DFT results

We ran rev-vdW-DF2 on CH$_3$CH$_2$CH$_2$CH adsorbed on the Al/Ru-terminated RuAl(110) surface (remark: some starts fell apart, so it may be short-lived) and found that its net Bader charge on the adsorbate is -0.58 e, its work function change on adsorption (one adsorbate per 1.01 nm²) is -0.59 eV and its highest harmonic wavenumber of the adsorbate is 3017 cm-1.
When SiHCl$_3$* scission to SiHCl$_2$* + Cl* on Si-terminated IrSi (011) (axis convention b < a < c) precovered by 7.6 Si nm⁻² (cell cross-section 1.57 nm^2) is calculated with r2SCAN+rVV10//rev-vdW-DF2 (remark: the same calculation in rev-vdW-DF2 missed its lab check on clean surfaces' barriers; the surface itself rearranges; a pose with a barely broken bond is lower; an adsorbed state may be short-lived; the saddle is mainly another motion than the bond's breaking), the reverse activation barrier from the separately adsorbed products is 1.60 eV.